First-principles data

r²SCAN+rVV10 gives amorphous SiBZnLaOx (Si:B:Zn:La = 47:25:16:12) (remark: a learned potential made the glass) a mean Born charge (B) of 2.22 e, a mean Born charge (La) of 3.88 e, a mean Born charge (O) of -1.73 e, a mean Born charge (Si) of 3.23 e and a mean Born charge (Zn) of 2.00 e.

r²SCAN+rVV10 gives a-Ti21.2Nb8.5Ta1.9O68.4 (remark: a learned potential made the glass) a mean Born charge (Nb) of 6.33 e, a mean Born charge (O) of -2.62 e, a mean Born charge (Ta) of 6.74 e and a mean Born charge (Ti) of 5.33 e.

r²SCAN+rVV10 gives a-GeTeSe (atomic ratio Ge:Te:Se = 11:23:66) (remark: a learned potential made the glass) a mean Born charge (Ge) of 2.46 e, a mean Born charge (Se) of -0.69 e and a mean Born charge (Te) of 0.85 e.

r²SCAN+rVV10 predicts that amorphous Si62Ca38 oxynitride with 18% N (remark: a learned potential made the glass) has a mean Born charge (Ca) of 2.37 e, a mean Born charge (N) of -2.16 e, a mean Born charge (O) of -1.84 e and a mean Born charge (Si) of 3.10 e.

r²SCAN+rVV10 predicts that amorphous Nb68Ti14W11Si7 oxide (remark: a learned potential made the glass; the cells have voids) has a mean Born charge (Nb) of 6.12 e, a mean Born charge (O) of -2.38 e, a mean Born charge (Si) of 4.18 e, a mean Born charge (Ti) of 5.18 e and a mean Born charge (W) of 5.81 e.

r²SCAN+rVV10 gives amorphous Hf77Si15Zr8 oxynitride with 22% N (remark: a learned potential made the glass) a mean Born charge (Hf) of 4.84 e, a mean Born charge (N) of -3.00 e, a mean Born charge (O) of -2.45 e, a mean Born charge (Si) of 3.53 e and a mean Born charge (Zr) of 4.86 e.

r²SCAN+rVV10 gives a-Al–Hf–Si–Zr–O–N (19.1 at.% Al, 16.7 at.% Hf, 2 at.% Si, 2 at.% Zr, 40.3 at.% O and 19.9 at.% N) (remark: a learned potential made the glass) a mean Born charge (Al) of 2.89 e, a mean Born charge (Hf) of 4.58 e, a mean Born charge (N) of -2.76 e, a mean Born charge (O) of -2.28 e, a mean Born charge (Si) of 3.26 e and a mean Born charge (Zr) of 4.66 e.

r²SCAN+rVV10 gives a-La31.7Hf6.9O61.4 (remark: a learned potential made the glass) a mean Born charge (Hf) of 4.71 e, a mean Born charge (La) of 4.09 e and a mean Born charge (O) of -2.65 e.

r²SCAN+rVV10 predicts that amorphous Si74Y15Ca11 oxynitride with 48% N (remark: a learned potential made the glass) has a mean Born charge (Ca) of 2.47 e, a mean Born charge (N) of -2.34 e, a mean Born charge (O) of -1.98 e, a mean Born charge (Si) of 3.16 e and a mean Born charge (Y) of 3.63 e.

r²SCAN+rVV10 gives amorphous Si78B22 oxide (remark: a learned potential made the glass) a mean Born charge (B) of 2.19 e, a mean Born charge (O) of -1.58 e and a mean Born charge (Si) of 3.22 e.